Computed values

* La₂Te(0001) slab (space group R3̄m, no. 166): r2SCAN+rVV10 workfunction 3.08 eV
* V₂HfO₆(110) slab (space group Pbcn, no. 60), on: cation: r2SCAN+U energy change upon H₂O adsorption on a metal or metalloid ion -1.41 eV, energy change upon NH₃ adsorption on a metal or metalloid ion -1.61 eV, E_ads(H₂O) − E_ads(NH₃) on a metal or metalloid ion 0.19 eV
* lithium cyanide(011) slab (space group Pnma, no. 62): r2SCAN IE (semilocal DFT) 7.84 eV, depth of the conduction band minimum below the vacuum level in semilocal DFT 1.71 eV
* ScSbTe₃ (space group R3m, no. 160): HSE06+D3 E_form -0.78 eV per atom
* TiFeBiPbO₆ (space group Imm2, no. 44): r2SCAN+U highest magnetic moment on any atom 3.76 μB, magnetization 0.00 T, energy of the lowest non-ferromagnetic order relative to the ferromagnetic state -13 meV per magnetic atom
* IrMo₃Zr₂ (space group P6₃/mmc, no. 194): r2SCAN bulk modulus 214 GPa
* BiSr₃N(101̄0) slab (space group P6₃/mmc, no. 194): r2SCAN ionization energy 3.40 eV
* SnLiF₅ (space group C2/c, no. 15): HSE06 calculated minimum vertical gap between the valence and conduction bands 7.26 eV
* TaBO4 (space group I41/amd): r2SCAN depth of the electron polaron state below the conduction band minimum 0.85 eV, self-trapping energy E_ST for electrons 0.31 eV, energy level below the CBM of an electron self-trapped on Ta 0.85 eV
* rock-salt burnt lime: r2SCAN+U+rVV10 crystallographic density D_x 3.41 g cm⁻³ [observed: density 3.4 g/cm³ (lime, cubic)]
* Ni₃LiSi (space group Cmcm, no. 63): r2SCAN G-modulus 68 GPa, Young's modulus E 181 GPa
* Ag(C₅H₅N)(SCN) (space group P2₁2₁2₁, no. 19): r2SCAN optical dielectric constant calculated with r2SCAN 3.07
* GaSr₁₁Ba₂₄O₃₆ (space group Pm, no. 6): r2SCAN0 V/N 19.7 Å^3/atom
* MnCu₁₆Ca₇S₁₆ (space group P3̄m1, no. 164): r2SCAN net spin moment 0.00 Bohr magnetons per atom
* Nb₈AgLi₂₃O₃₂ (space group Cm, no. 8): HSE06 net spin moment 0.00 Bohr magnetons per atom
* NbZr₃C₄ (space group R3̄m, no. 166): PBEsol area-weighted mean surface energy from the Wulff construction 1.685 J/m², percentage of total facet area from the dominant form in the equilibrium morphology 100 %, flatness of the Wulff construction 1, elongation of the equilibrium morphology 1, equilibrium crystal shape (ECS) sphericity Ψ 0.81, E_f of a 5 nm nanoparticle -0.665 eV per atom
* In₃AsO₇ (space group P2₁/m, no. 11): DD-r2SCANH with spin-orbit coupling calculated bandgap 3.60 eV
* Pa (space group I4/mmm): r2SCAN bulk modulus 100 GPa [observed: bulk modulus 118 GPa (Pa-I, body-centered tetragonal, 298 K, isothermal, Birch-Murnaghan fit, high-pressure X-ray diffraction)]
* Ga₂Cu₂TeS₃(201̄) slab (space group C2, no. 5): band alignment (HSE06, as a correction to r2SCAN+rVV10) HSE06 driving force for photocatalytic H₂ evolution at pH 7 0.09 eV, HSE06 driving force for water oxidation at pH 7 0.48 eV, HSE06 limiting driving force for water splitting at pH 7 on the most stable surface 0.09 eV
* half-Heusler MgCuSb (space group F-43m): r2SCAN+rVV10 bulk modulus 78 GPa
* Ba₂₄Sn₇O₄₀C (space group I4̄m2, no. 119): HSE06 net spin moment 0.00 Bohr magnetons per atom
* half-Heusler RuNbSb: a search for surface states (r2SCAN) (remark: may differ on a face or cut of like energy) calculated total extent of surface states into the band gap 0.57 eV
* Mg₂YSi₂(101̄3) slab (space group P3̄m1, no. 164): r2SCAN E_surf 0.89 J/m²
* Sc2GeN (space group P63/mmc), (21-30) surface: PBEsol E_surf 1.64 J/m²